a mean-field microkinetic model on optB88-vdW//rev-vdW-DF2 (worse than guessing on published processes) gives thermal ALD of Ti5Si3 onto the (0001) surface of Ti5Si3, Si/Ti-terminated, from Ti[CH3CH(CH3)O]4, SiH4 and H2 in sequence (doses: 10 Pa for 2 s then 100 Pa for 10 s then 100 Pa for 10 s, with 5 s purges) (remark: this model missed its lab check; the model has no sink for the precursor's carbon, so any that stays limits growth; no growth of Ti5Si3, with solid TiO favoured; that may be false, as this functional puts deposition too far uphill) a net growth per cycle of silicon at a deposition temperature of 100 °C of 0.00 atoms/nm² and a net growth per cycle of titanium at a deposition temperature of 100 °C of 0.00 atoms/nm².

ωB97M-V//r2SCAN+rVV10 predicts that the etch step *GaCl2 + *N + HF(g) + HF(g) → *GaCl2-F + *N-H + HF(g), where F is shared with Ga and Ga (HF splitting its H-F bond over GaCl2 and N, with a second HF as the proton's relay) on GaN(0001), with three Cl for every four top Ga atoms (1.05 nm² cell) (remark: not checked against measurements; other bonds change too; the polar slab has an unscreened field) has a reaction energy from the separated reactants to the separated products, at the best site found of 0.45 eV.

HSE06 predicts that a single oxygen vacancy near the interface between (100)-oriented orthorhombic HfO2 and the amorphous SiO2 beneath it (distance to interface 2 = 3.3 Å, in a-SiO2, Si coordination number 2) (remark: one site in one model; this method missed its lab check) has an effective electron correlation energy, U_eff, of the defect in charge state +1 of -1.38 eV.

HSE06 on r2SCAN geometries gives an O atom (bonded to 2 In and 1 Ga at 1.84 to 2.15 Å) in a-In–Ga–Zn–O with cation ratio In:Ga:Zn = 3:2:1 (no defects, quench #4) (remark: such values missed their lab check; a learned potential made the glass) a nuclear quadrupole coupling constant C_Q of ¹⁷O of 5.51 MHz.

RPBE//rev-vdW-DF2 gives cyclo[CH(SiH2)CHCHCHCH]* -> (Cp)* + SiH2* on Si-terminated Mo5Si3(110) (remark: not checked against measurements) a reaction energy relative to isolated adsorbed species, without coadsorbate interactions of 0.53 eV.

PBEsol predicts that the band of the antisymmetric deformation of CH3 bonded to Si (the lower in wavenumber of 2 such; one mode per cell) at the reacting site after the step SiMe3* → SiMe2* + Me* (earlier: SiMe3(NMe2) dissociates at its bond to NMe2) on bare ruthenium (0001) substrate (slab model with a cell area of 1.0 nm²) (remark: not checked against measurements; the product may have lower forms) has a surface-normal component of the infrared intensity per cell of 0.4 km/mol.

LAK on r2SCAN geometries predicts that an O atom (bonded to 2 Ga and 1 Zn; 3.05 Å from the defect) at an O vacancy holding one H (charge -1; as H on metal; the missing O was bonded to 1 In, 1 Ga and 2 Zn; nearest metals Zn at 1.9 Å, Zn at 2.0 Å, Ga at 2.0 Å, In at 2.2 Å and Zn at 2.8 Å) in a-In–Ga–Zn–O with cation ratio In:Ga:Zn = 1:3:6 (remark: such values missed their lab check; a learned potential made the glass; it may ionize in a larger cell; metals trap two of the electrons, and in HSE06 such forms are almost never as stable as charge +1) has a nuclear quadrupole coupling constant C_Q of ¹⁷O of 5.07 MHz.

r2SCAN+rVV10 gives H-terminated 4H-SiC(000-1) (one H per top C) with 9.2 H per nm² replaced by Br (in-plane supercell area: 0.98 nm2) (remark: a rebuilt layer, which a real surface needn't reach; from a provisional projection; on the hexagonally stacked one of this polytype's two terraces) an initial-state average ICOHP of the back bonds to C left unbroken, for surface Si that gains 1 added Br neighbors of -7.27 eV and a final-state average ICOHP of the unbroken back bonds to C of surface Si atoms having 1 added Br neighbors of -7.01 eV.

PBEsol ΔSCF on r2SCAN geometries gives a Cd_In-V_P pair in zinc-blende InP (charge +2, atom: P with 1 Cd at 2.48 Å and 3 In at 2.53 to 2.57 Å, 2.5 Å from the defect) (remark: such values missed their lab check, which had only other elements; one k-point can split like atoms by about 0.3 eV) a P 2p BE shift vs. pristine crystal of 0.25 eV.

r2SCAN ΔSCF on r2SCAN+rVV10 geometries predicts that a surface Ti atom (bonded to 5 N, and to O of the adsorbate; 0.1 Å above the adsorbate-free surface's top heavy atom; one of 2 alike) beside intact adsorbed SO2 on bare TiN(100) (coverage 0.86 per nm²) (remark: its lab check passed, but had no case like this; its calibration, in a metal, may not carry over) has an EB(Ti 2p3/2) (EF = 0, calibrated to one experimental line) of 455.33 eV.

r2SCAN gives an O vacancy in the near-interface region of SiO2 on polar-face GaN (1.2 Å into the amorphous SiO2 from interface 1, the Ga face, (0001), of GaN against SiO2, total charge 0, reaction: the O vacancy + H2 → 2 H on its cations) (remark: one path at one site in one model; more than one step, with one saddle converged; not checked against measurements) a relative energy of the transition state (zero: separated neutral site and H2 gas molecule) of 1.46 eV.

HSE06 at r2SCAN's lattice predicts that B on Be's site next to interstitial H in wurtzite BeO (P63mc) (charge 0, Cs symmetry, local vibrational mode: the 2nd highest of 3, a bend or wag of H across its bond to B) has a mode frequency (harmonic) of 1833 cm⁻¹.

LDA gives rock-salt AlN co-doped with 4.17 at.% Li and 4.17 at.% Ta (cation basis) (fully relaxed, single Al44Li2Ta2N48 SQS) (remark: not checked against measurements) a unit-cell edge length a of 4.040 Å.

PBEsol gives substitutional Ti_Al at the coincidence boundary between NiAl (110) and bcc Ta (110) (one impurity atom per 0.70 nm², near-coincidence match of 2:3 surface cells, in-plane rotation 0°, misfit accommodated by straining the tantalum 0.1% and 0.1%) (remark: not checked against measurements; an idealized interface, with no sites tried inside the Ta) a lowest segregation energy, referenced to a substitutional site in bulk NiAl (negative values favour segregation) of -0.10 eV.

rev-vdW-DF2 gives the sublimation 1/2 Mn2(C7H12N3)2(C5H5)2(s) → MnC12H17N3(g) (C7H12N3 has SMILES C1CN=C2[N-]CCCN2C1) (P-1 phase, molecular solid, 1 formula unit in each primitive cell) (remark: this method missed its lab check on differences between like compounds; the crystal's bond lengths may be wrong, to judge by measurements) a zero-point energy contribution to the sublimation enthalpy of -3.9 kJ/mol.

HSE06 ΔSCF on r2SCAN+rVV10 geometries gives a Zr atom (in Cl3Zr; bonded to 3 Cl, and to 2 O of the surface) of the adsorbed product of the step ZrCl4 → ZrCl3* + Cl* on pristine monoclinic HfO2(-111) (adsorbate coverage of 0.76 per nm²) (remark: its lab check passed, but had no case like this; its calibration, in a metal, may not carry over; the product may have lower forms; less sure for a transition metal in a compound) a Zr 3d5/2 binding energy (referenced to the vacuum level of the adsorbate-free surface, calibrated to one measured line) of 187.65 eV.